Computed values

Ir2RhAl3 (Cmmm) (-1% biaxial strain in the (001) plane) was studied in r2SCAN meta-GGA, where its lattice constant a equals 4.183 Å, its lattice constant b equals 12.55 Å, its lattice constant c equals 3.017 Å, its density equals 11.91 g/cm³, its mean distance to the nearest neighbour equals 2.573 Å and its shortest distance from Ir to its first shell of neighbours equals 2.578 Å.
MnSe2 (P-3m1) (on the lattice of MnS2) was studied in HSE06 hybrid DFT, where its density of states within about 0.2 eV of the Fermi level equals 0.253 states/eV per atom, its spin polarisation near the Fermi level equals 82.55 % and its largest spin moment on one atom equals 3.582 μB. Measurements on unstrained MnSe2 (cubic, Pa-3) find an ordered moment of 5 μB (for Mn, 4.2 K).